Simulation summary

r2SCAN+rVV10 predicts that the (201) surface of Co2ZnGa4Ge [Cmm2] (no spin) has a surface energy per unit area of 1.20 J m⁻².
r2SCAN meta-GGA predicts that the (111) surface of PbB2O4 [P21/c] has a surface energy per unit area of 0.45 J m⁻².
r2SCAN meta-GGA predicts that the (201̄) KHf₅Se₈ surface [No. 12] has a surface energy per unit area of 0.27 J m⁻².
r2SCAN+rVV10 gives the (010) Sr₉Bi₂Te₆ surface [No. 2] (remark: may be polar) a surface energy per unit area of 0.70 J m⁻².
r2SCAN meta-GGA predicts that the (100) surface of TiPd12 [Im-3] has a surface energy per unit area of 1.66 J m⁻².
r2SCAN+rVV10 gives the (120) Cd₂SnGeN₄ surface [No. 31] a surface energy per unit area of 1.55 J m⁻².
r2SCAN+rVV10 gives the (0001) CsYAc₂Sb₂Te₂ surface [No. 166] a surface energy per unit area of 0.43 J m⁻².
r2SCAN meta-GGA gives the (1̄12) LiCu₅Mg₃Zn₄Al₄Se₁₆ surface [No. 1] a surface energy per unit area of 0.49 J m⁻².
r2SCAN meta-GGA gives the (011̄5) CaPbAlNbO₆ surface [No. 146] a surface energy per unit area of 0.98 J m⁻².
r2SCAN meta-GGA predicts that the (202̄5) Ag₂Nb₂O₇ surface [No. 160] (remark: perhaps lowered by a distortion) has a surface energy per unit area of 0.70 J m⁻².
r2SCAN meta-GGA predicts that the (102̄) LiSrBiMoO₆ surface [No. 4] has a surface energy per unit area of 0.56 J m⁻².
r2SCAN meta-GGA predicts that the (101) V₃W₂Re₂Os₂Al surface [No. 139] has a surface energy per unit area of 3.31 J m⁻².
r2SCAN meta-GGA predicts that the (101̄1) HfTi₂N₃ surface [No. 194] has a surface energy per unit area of 2.05 J m⁻².
r2SCAN+rVV10 gives the (011̄1) SnCl₂ surface [No. 164] (remark: perhaps lowered by a distortion) a surface energy per unit area of 0.04 J m⁻².
r2SCAN meta-GGA predicts that the (001) SmRu₂Si₂ surface [No. 139] (alt. termination) has a surface energy per unit area of 1.63 J m⁻².
r2SCAN+rVV10 predicts that the (110) In₂SnTe surface [No. 122] has a surface energy per unit area of 0.48 J m⁻².
r2SCAN meta-GGA predicts that the (121) RbNbTeO₆ surface [No. 74] (remark: may be polar) has a surface energy per unit area of 1.01 J m⁻².
r2SCAN meta-GGA gives the (101) Na₂ReO₄ surface [No. 139] (remark: perhaps lowered by a distortion) a surface energy per unit area of 0.66 J m⁻².
DFT (PBEsol) gives the (100) Ti₁₃Ir₄Pd₁₅N₆ surface [No. 221] a surface energy per unit area of 2.10 J m⁻².
r2SCAN+rVV10 gives the (0001) surface of Sr3Zn2As2Se2 [R-3m] a surface energy per unit area of 0.67 J m⁻².
r2SCAN meta-GGA predicts that the (121) surface of Zr6RuO [P-1] has a surface energy per unit area of 1.85 J m⁻².
r2SCAN meta-GGA predicts that the (001) SmFe₂Si₂ surface [No. 139] (spin-unpolarized) has a surface energy per unit area of 1.71 J m⁻².
r2SCAN meta-GGA gives the (101) BaSr₂Al₂N₄ surface [No. 52] a surface energy per unit area of 1.05 J m⁻².
r2SCAN meta-GGA predicts that the (111) Fe₃Co₈Si₅ surface [No. 221] has a surface energy per unit area of 2.47 J m⁻².